formula & symmetry & system & functional & remark & result \\
\hline
InBNAs & P3m1 & - & rev-vdW-DF2 & doubtful & D(E) averaged from about 0.2 eV below to about 0.2 eV above E_F 0.319 states/eV per atom; mean magnitude of the group velocity on the Fermi surface 7.859 10⁵ m/s \\
WN & I4/mmm & - & PBE+D3(BJ) & - & D(E) averaged from about 0.2 eV below to about 0.2 eV above E_F 0.404 states/eV per atom; mean magnitude of the group velocity on the Fermi surface 3.734 10⁵ m/s \\
ZrSi3CGe3 & R3m & - & GFN1-xTB (tight binding) & doubtful: it relaxed to a cell whose proportions differ from the given one's by over 8% & D(E) averaged from about 0.2 eV below to about 0.2 eV above E_F 0.486 states/eV per atom; second-order elastic constant C11 85.88 GPa; second-order elastic constant C12 72.48 GPa; second-order elastic constant C13 62.91 GPa; second-order elastic constant C33 195.2 GPa; second-order elastic constant C44 -27.21 GPa \\
Cu2SnO4 & I-42m & - & r2SCAN meta-GGA & - & D(E) averaged from about 0.2 eV below to about 0.2 eV above E_F 0.321 states/eV per atom \\
SrCu2Sb2 & P-3m1 & - & PBEsol+D3(BJ) & - & D(E) averaged from about 0.2 eV below to about 0.2 eV above E_F 0.510 states/eV per atom \\
Fe2NiNO & I4mm & -2.4% biaxial strain in the (100) plane, other dimensions held & GGA-PBE & - & D(E) averaged from about 0.2 eV below to about 0.2 eV above E_F 0.875 states/eV per atom; spin polarization around the Fermi energy -45.80 %; maximum site-projected spin moment 3.362 μ_B; energy difference ΔE with respect to the unstrained lattice 16.22 meV/atom; average of the two in-plane principal stresses (tension taken as positive) -10.77 GPa \\
Hf2Si2PBr & P4mm & on the lattice of Hf2Si2PCl & GGA-PBE & doubtful & D(E) averaged from about 0.2 eV below to about 0.2 eV above E_F 0.175 states/eV per atom \\
W2CoAl5 & P4/mmm & +0.5% uniaxial strain along [100] & GGA-PBEsol & - & D(E) averaged from about 0.2 eV below to about 0.2 eV above E_F 0.429 states/eV per atom; spin polarization around the Fermi energy -54.65 %; maximum site-projected spin moment 1.258 μ_B; energy difference ΔE with respect to the unstrained lattice 0.161 meV/atom; axial stress under uniaxial loading (tensile positive) 0.724 GPa \\